Q: What does optB86b-vdW on r2SCAN geometries give for solute Sb atoms in OsAl in Pm-3m, no. 221 (element-rich limits at μi = μi(pure element) or where a vacancy formation energy reaches zero, other compounds neglected) (remark: the same calculation in r2SCAN missed its lab check; this route is in doubt)?
A: The Os-rich equilibrium activation enthalpy of diffusion via V_Os, with its most stable site as the zero of energy is 4.71 eV, the equilibrium activation energy for diffusion by the Al vacancy mechanism, relative to its most stable site (Os-rich limit) is 5.54 eV, the equilibrium activation energy for diffusion by the Os vacancy mechanism, relative to its most stable site (Al-rich limit) is 3.38 eV and the Al-rich equilibrium activation enthalpy of diffusion via V_Al, with its most stable site as the zero of energy is 7.15 eV.